{"compound": "α-cristobalite SiO2(101) terminated by 4.9 non-geminal single silanol groups per nm²", "system": "reaction O-Ni(C5H5)* + H2O + H2O → O-Ni(OH)* + CpH + H2O (co-reactant's ligand exchange; following O-H* + NiCp2 → O-Ni(C5H5)* + CpH; the grafted Ni is bonded to one O of the surface), 1.63 nm² cell", "method": "ωB97M-V//r2SCAN+rVV10", "remark": "r2SCAN+rVV10 missed its lab check on barriers; a higher saddle may lie on the way; a spin crossing wasn't calculated; the path was followed in a higher electronic state", "Ea from the adsorbed state [eV]": 2.38, "apparent activation energy (TS relative to the separated reactants) [eV]": 0.73, "Eb,rev referenced to the adsorbed products [eV]": 0.71, "overall kinetic barrier for reaction and desorption (largest cumulative climb between any state and a later one) [eV]": 2.38}